Computed values

compound & system & method & remark & result \\
\hline
hcp Ru Σ7 (21$\bar{3}$0)[0001] symmetric tilt GB with Cu at the boundary & substituting for Ru, 3.28 solute atoms per nm² & r2SCAN + Landauer transport & this method missed its lab check on pure metals' clean boundaries; the solute changed the boundary's structure; may not be converged & specific resistance added to the clean boundary's 0.020 fΩ m²; specific resistance 0.596 fΩ m²; mean electron reflection probability 46.6 %; Landauer conductance per area 0.7815 ×10¹⁵ S/m² \\
NiAl (CsCl prototype) with Al replaced by W at the Σ5 [001](310) STGB & 3.86 solute atoms per nm² & r2SCAN + Landauer transport & this method missed its lab check on pure metals' clean boundaries; the solute changed the boundary's structure; may not be converged & specific resistance added to the clean boundary's 0.353 fΩ m²; specific resistance 0.928 fΩ m²; mean electron reflection probability 48.1 %; Landauer conductance per area 0.5189 ×10¹⁵ S/m² \\
P substituting for Sc at the Σ11 (113)[1-10] symmetric tilt grain boundary in L12 Al3Sc & 1.81 solute atoms per nm² & r2SCAN + Landauer transport & this method missed its lab check on pure metals' clean boundaries; the solute changed the boundary's structure; may not be converged & specific resistance added to the clean boundary's -0.3 fΩ m²; specific resistance 1.44 fΩ m²; mean electron reflection probability 45.2 %; Landauer conductance per area 0.3140 ×10¹⁵ S/m² \\
O solute at an asymmetric Σ75 (3 $\bar{4}$ 0)/(2 $\bar{1}$1 10) boundary (θ = 52.2°) in BCC Mo & lowest arrangement found, 1.34 solute atoms per nm² & r2SCAN + Landauer transport & this method missed its lab check on pure metals' clean boundaries & specific resistance added to the clean boundary's 0.056 fΩ m²; specific resistance 1.00 fΩ m²; mean electron reflection probability (incident from the (3 -4 0) grain) 54.4 %; mean electron reflection probability (incident from the (2 -11 10) grain) 53.7 %; Landauer conductance per area 0.5408 ×10¹⁵ S/m² \\
N in fcc Rh (at the Σ3 (112)[1$\bar{1}$0] STGB) & interstitial, 5.65 solute atoms per nm² & r2SCAN + Landauer transport & this method missed its lab check on pure metals' clean boundaries; the solute changed the boundary's structure; may not be converged & specific resistance added to the clean boundary's 0.077 fΩ m²; specific resistance 0.445 fΩ m²; mean electron reflection probability 50.7 %; Landauer conductance per area 1.140 ×10¹⁵ S/m² \\
high-Σ asymmetric grain boundary in fcc Cu (Σ75, 52.2°, planes (3 $\bar{4}$ 0)/(2 $\bar{1}$1 10)) with interstitial H & site ranked 1 of 151 from the most stable by a learned potential, 1.04 solute atoms per nm² & PBEsol + Landauer transport & the same calculation in r2SCAN missed its lab check on pure metals' clean boundaries; may depend on the cell's size; may not be converged & specific resistance added to the clean boundary's 0.009 fΩ m²; specific resistance 0.204 fΩ m²; mean electron reflection probability 19.2 %; Landauer conductance per area 0.9440 ×10¹⁵ S/m² \\
RuAl (CsCl structure) Σ3 (112)[1$\bar{1}$0] STGB containing Si substituted for Ru & 2.29 solute atoms per nm² & PBEsol + Landauer transport & the same calculation in r2SCAN missed its lab check on pure metals' clean boundaries; may not be converged & specific resistance added to the clean boundary's 0.549 fΩ m²; specific resistance 1.17 fΩ m²; mean electron reflection probability 61.6 %; Landauer conductance per area 0.5255 ×10¹⁵ S/m² \\
high-Σ asymmetric grain boundary in fcc Ir (Σ75, 52.2°, planes (3 $\bar{4}$ 0)/(2 $\bar{1}$1 10)) with interstitial O & site ranked 2 of 132 from the most stable by a learned potential, 0.9 solute atoms per nm² & PBEsol + Landauer transport & the same calculation in r2SCAN missed its lab check on pure metals' clean boundaries & specific resistance added to the clean boundary's 0.007 fΩ m²; specific resistance 0.580 fΩ m²; mean electron reflection probability (incident from the (3 -4 0) grain) 54.6 %; mean electron reflection probability (incident from the (2 -11 10) grain) 53.9 %; Landauer conductance per area 0.9354 ×10¹⁵ S/m² \\
NiSi (MnP-type) (011) twin GB with H interstitials & 3.01 solute atoms per nm² & r2SCAN + Landauer transport & this method missed its lab check on pure metals' clean boundaries; may not be converged & specific resistance added to the clean boundary's 0.1 fΩ m²; specific resistance 1.93 fΩ m²; mean electron reflection probability 52.1 %; Landauer conductance per area 0.2695 ×10¹⁵ S/m² \\